{"compound": "gaseous ScCl3(PH3)", "system": "name: trichloro(phosphine)scandium", "method": "CCSD(T)//ωB97X-D3(BJ)", "remark": "not checked against measurements", "IP_vert [eV]": 11.17, "adiabatic IE [eV]": 10.18, "vertical electron affinity (VEA) [eV]": 0.21, "adiabatic electron affinity [eV]": 0.92, "negative-ion vertical detachment energy [eV]": 1.49}
{"compound": "GaAs (space group F-43m) doped with 6.9×10²⁰ cm⁻³ S occupying 3.12% of the As sublattice", "system": "neutral dopants in a periodic supercell, undoped r2SCAN lattice parameters, without SOC", "method": "TASK on r2SCAN geometries", "remark": "the same calculation in HSE06 missed its lab check; the sampled k-points may miss some valleys", "optical band gap widening (undoped host, same electron concentration, jellium background) [eV]": 0.710, "electron effective mass from the plasma frequency (undoped host in jellium, same n) [m0]": 0.208, "intraband plasma frequency of the pure host at equal electron doping with a homogeneous neutralizing background [eV]": 2.13}
{"compound": "polar orthorhombic Hf0.5Zr0.5O2 with Ti substituting for 6.25% of the cations", "system": "(111) film, -1% biaxial strain, one Hf15Zr15Ti2O64 SQS", "method": "r2SCAN+rVV10", "volume per cation [Å³]": 32.80, "mean polar shift of the anions from ideal fluorite positions [Å]": 0.293, "half the trace of the in-plane stress tensor (tensile positive) [GPa]": -4.1}
{"compound": "amorphous InGaZnO4", "system": "O atom (bonded to 2 In and 1 Ga; to 2 In, 1 Ga and 1 Zn without the defect; 2.73 Å from the defect) at an O vacancy (charge +2; the missing O was bonded to 2 In, 1 Ga and 1 Zn; nearest metals In at 2.3 Å, Zn at 2.4 Å, In at 2.5 Å, Ga at 2.8 Å and Zn at 3.3 Å)", "method": "r2SCAN", "remark": "such values missed their lab check; a learned potential made the glass", "¹⁷O C_Q [MHz]": 3.05, "asymmetry parameter of the nuclear quadrupole interaction": 0.83}
{"compound": "gas-phase reaction CoI2 + H2 → CoHI + HI", "method": "ωB97M-V//PBE0-D3(BJ)", "remark": "not checked against measurements; the saddle lies below the separated products; spin-orbit coupling is treated only roughly; oxidative addition wasn't searched", "single-step enthalpy of the transition state relative to separated reactants at 298 K [kJ/mol]": 136.1, "single-step Gibbs energy of the transition state relative to separated reactants at 298 K and 1 bar [kJ/mol]": 159, "single-step Gibbs energy of the transition state relative to separated reactants at 500 K and 1 bar [kJ/mol]": 175, "single-step Gibbs energy of the transition state relative to separated reactants at 700 K and 1 bar [kJ/mol]": 192}
{"compound": "AgNbO3 perovskite", "system": "fully relaxed, space group P21/c, pseudocubic a ≤ b ≤ c, single-domain response at constant strain, 0 K", "method": "PBEsol", "remark": "the same calculation in r2SCAN+rVV10 missed its lab check", "lowest principal static dielectric constant": 33.5, "intermediate principal component of the diagonalized static dielectric tensor": 62.5, "maximum static dielectric eigenvalue ε_max": 86.6}
{"compound": "MeSH adsorbed on bare Co(0001)", "system": "molecular adsorption, coverage 1.19 nm⁻²", "method": "r2SCAN+rVV10", "remark": "at best metastable, as a reacted form is lower in r2SCAN+rVV10", "adsorbate net charge from Bader analysis [e]": -0.07, "Δφ upon adsorption [eV]": -1.29, "magnitude of the net Hirshfeld spin moment on the adsorbate [μB]": 0.03}
{"compound": "gas-phase reaction Hf(iPr)4 → HfH(iPr)3 + propene", "method": "ωB97M-V//PBE0-D3(BJ)", "remark": "not checked against measurements; the saddle lies below the separated products", "one-step activation enthalpy at 298 K [kJ/mol]": 107.9, "Gibbs free energy of activation at 298 K and 1 bar (one step) [kJ/mol]": 116, "Gibbs free energy of activation at 500 K and 1 bar (one step) [kJ/mol]": 119, "Gibbs free energy of activation at 700 K and 1 bar (one step) [kJ/mol]": 122}
{"compound": "TaN", "space_group": "P-6m2", "system": "free-standing 1.01 nm thick (0001) film, 7 atomic layers, symmetric Ta termination", "method": "RPBE on rescaled r2SCAN geometries", "remark": "functionals differ widely on its moments", "largest local magnetic moment on any atom [μB]": 0.00}
{"compound": "tetragonal PbTiO3", "system": "ruthenium at an interstitial site (Ru_i)", "method": "r2SCAN", "Bader charge of the Ru atom in charge state +4 [e]": 1.56, "Bader charge of the Ru atom in charge state +1 [e]": 0.67, "Bader charge of the Ru atom in charge state 0 [e]": 0.46}
{"compound": "α-cristobalite SiO2(101) surface with 4.9 single silanols/nm²", "system": "etch step (*O)GeF3 + H2O(g) → *OH + GeF3(OH)(g) (H2O breaking the last Ge-O back bond; once the site has reacted with 2 HF; Ge in place of the reacting Si atom; the site also has a dative bond to *OH), simulation cell of 1.63 nm²", "method": "r2SCAN+rVV10", "interatomic distance between the newly bonded O and H atoms in the product [Å]": 0.98}
{"compound": "amorphous mixed oxide of indium, gallium and zinc in the atomic proportions 2:1:2", "system": "O atom (neighbours Ga at 1.86 Å (which has 4 O), Zn at 2.11 Å (4 O), Zn at 2.30 Å (5 O), In at 2.39 Å (6 O); 2.46 Å from the defect) at interstitial H (charge 0; as H on metal; nearest metals Zn at 1.7 Å, Ga at 2.0 Å, In at 2.9 Å, In at 3.0 Å and Ga at 3.2 Å)", "method": "r2SCAN", "remark": "a learned potential made the glass; the structure isn't a minimum in HSE06; this form is never the stable one in HSE06", "isotropic hyperfine interaction constant of the ¹⁷O nucleus [MHz]": -38.8, "¹⁷O hyperfine principal value (smallest in magnitude) [MHz]": -12.0, "principal ¹⁷O hyperfine coupling constant of intermediate magnitude [MHz]": -12.6, "largest-magnitude principal value of the ¹⁷O hyperfine tensor [MHz]": -91.8}
{"compound": "amorphous Ta2O5 surface with an OH density of 4.7 nm⁻²", "system": "MoO2Cl2 adsorbed on a full inhibitor layer of butanethiol (bound by BuSH + OH* → C4H9S* + H2O; 3.1 per nm²), less one molecule per cell,, A = 1.27 nm² per cell", "method": "rev-vdW-DF2//r2SCAN+rVV10", "remark": "not checked against measurements; one patch of a glass that a learned potential made; the slab has a lower form", "molecular adsorption energy (negative if bound) [eV]": -0.72}
{"compound": "third transition state in the aqueous cleavage of the Si-O bond of SiF3-OSiH3 (a cluster model of SiO2) by water (helped by NH3)", "system": "3 further explicit waters, etchant at 1 mol/L, associative path; at this point: Si-O forms", "method": "ωB97M-V/SMD//B3LYP-D4", "bond order (Wiberg) of the Si–O linkage to the departing fragment": 0.62, "net atomic charge of the silicon centre from intrinsic atomic orbitals [e]": 1.97, "IAO charge q(O) of the leaving atom [e]": -1.01, "Wiberg bond index of the forming Si–O bond": 0.11}
{"compound": "the reaction cyclo[C(CH3)(SiH2)CHCHCHCH]* → cyclo[C(CH3)(SiH)CHCHCHCH]* + H* on Si-terminated PtSi(011) (axes b < a < c)", "method": "rev-vdW-DF2", "remark": "the saddle has no imaginary mode on a rigid slab", "d(Si–H) at the transition state for the bond being cleaved [Å]": 1.96, "net QTAIM charge on the adsorbate in the transition state [e]": -1.07, "ZPE difference between transition state and initial state [eV]": -0.06}
{"compound": "wurtzite AlN", "space_group": "P63mc", "system": "Cl on N's site, neutral, Cl relaxed off the site, 1e20 defects/cm³, averaged over directions", "method": "HSE06 (partly with r2SCAN force constants) + T-matrix and Boltzmann transport", "remark": "the same calculation in r2SCAN missed its lab check; the change in the bonds probably reaches beyond the atoms calculated", "lattice contribution to thermal conductivity at 300 K including boundary scattering with Lb = 20 nm [W m⁻¹ K⁻¹]": 24.5, "lattice contribution to thermal conductivity at 300 K including boundary scattering with Lb = 100 nm [W m⁻¹ K⁻¹]": 44.0, "lattice contribution to thermal conductivity at 300 K including boundary scattering with Lb = 1000 nm [W m⁻¹ K⁻¹]": 61.1}